Computed values

According to GGA-PBEsol, Fe<sub>5</sub>Pt<sub>3</sub> (#139) (lattice fixed to that of Fe<sub>5</sub>Co<sub>3</sub>) has a C<sub>44</sub> of 150.5 GPa and a maximum local spin moment of 2.360 μ_B.

According to SevenNet-l3i5 (machine-learned potential), GeO<sub>4</sub>U (#141) has a C<sub>44</sub> of 51.74 GPa, a ν<sub>VRH</sub> of 0.345, a longitudinal wave speed c<sub>L</sub> in a polycrystal of 5.406 km s⁻¹, a polycrystalline transverse sound velocity of 2.632 km s⁻¹ and a Debye temperature from elastic constants of 365.9 K.

At the SevenNet-l3i5 (machine-learned potential) level, C<sub>3</sub>Zr<sub>4</sub> (#166) shows a C<sub>44</sub> of 73.76 GPa, a ν<sub>VRH</sub> of 0.267, a longitudinal wave speed c<sub>L</sub> in a polycrystal of 6.835 km s⁻¹, a polycrystalline transverse sound velocity of 3.855 km s⁻¹ and a Debye temperature from elastic constants of 518.3 K.

According to PET-OMat-S (machine-learned potential), Ni<sub>3</sub>Pt<sub>4</sub>W (#139) has a C<sub>44</sub> of 110.3 GPa, a ν<sub>VRH</sub> of 0.328, a longitudinal wave speed c<sub>L</sub> in a polycrystal of 4.524 km s⁻¹, a polycrystalline transverse sound velocity of 2.289 km s⁻¹ and a Debye temperature from elastic constants of 317.7 K.

According to GFN1-xTB (tight binding), N<sub>4</sub>Ti<sub>3</sub>Y (#194) has a C<sub>44</sub> of 85.14 GPa, a ν<sub>VRH</sub> of 0.258, a longitudinal wave speed c<sub>L</sub> in a polycrystal of 6.858 km s⁻¹, a polycrystalline transverse sound velocity of 3.914 km s⁻¹ and a Debye temperature from elastic constants of 603.6 K.

According to PET-MAD-S 1.6 (machine-learned potential), C<sub>2</sub>SiTa (#115) has a C<sub>44</sub> of 81.47 GPa, a ν<sub>VRH</sub> of 0.319, a longitudinal wave speed c<sub>L</sub> in a polycrystal of 6.379 km s⁻¹, a polycrystalline transverse sound velocity of 3.292 km s⁻¹ and a Debye temperature from elastic constants of 476.5 K.

According to PET-OMat-S (machine-learned potential), Al<sub>2</sub>C<sub>2</sub>NbZr<sub>3</sub> (#156) has a C<sub>44</sub> of 91.33 GPa, a ν<sub>VRH</sub> of 0.218, a longitudinal wave speed c<sub>L</sub> in a polycrystal of 6.705 km s⁻¹, a polycrystalline transverse sound velocity of 4.026 km s⁻¹ and a Debye temperature from elastic constants of 518.9 K.

According to MACE-MPA-0 (machine-learned potential), Mo<sub>2</sub>Nb<sub>4</sub>Ta<sub>3</sub> (#164) (lattice fixed to that of Nb<sub>4</sub>W<sub>3</sub>Mo<sub>2</sub>) has a C<sub>44</sub> of 65.40 GPa, a ν<sub>VRH</sub> of 0.431, a longitudinal wave speed c<sub>L</sub> in a polycrystal of 5.098 km s⁻¹, a polycrystalline transverse sound velocity of 1.777 km s⁻¹ and a Debye temperature from elastic constants of 234.4 K.

According to MACE-MPA-0 (machine-learned potential), Ti5WV4 (P4/mmm) (at 4 GPa) has a C<sub>44</sub> of 16.92 GPa, a ν<sub>VRH</sub> of 0.427, a longitudinal wave speed c<sub>L</sub> in a polycrystal of 4.726 km s⁻¹, a polycrystalline transverse sound velocity of 1.686 km s⁻¹ and a Debye temperature from elastic constants of 234.5 K.

At the EAM (force field) level, Au<sub>2</sub>Pd<sub>7</sub> (#162) shows a C<sub>44</sub> of 36.27 GPa, a ν<sub>VRH</sub> of 0.395, a longitudinal wave speed c<sub>L</sub> in a polycrystal of 4.152 km s⁻¹, a polycrystalline transverse sound velocity of 1.730 km s⁻¹ and a Debye temperature from elastic constants of 235.1 K.

According to SevenNet-0 (machine-learned potential), Au<sub>2</sub>Ga<sub>7</sub>Sc (#139) has a C<sub>44</sub> of 13.90 GPa, a ν<sub>VRH</sub> of 0.429, a longitudinal wave speed c<sub>L</sub> in a polycrystal of 3.168 km s⁻¹, a polycrystalline transverse sound velocity of 1.115 km s⁻¹ and a Debye temperature from elastic constants of 141.6 K.

At the PET-OMat-S (machine-learned potential) level, CrGaIrRu (#160) shows a C<sub>44</sub> of 98.68 GPa, a ν<sub>VRH</sub> of 0.296, a longitudinal wave speed c<sub>L</sub> in a polycrystal of 5.520 km s⁻¹, a polycrystalline transverse sound velocity of 2.973 km s⁻¹ and a Debye temperature from elastic constants of 411.9 K.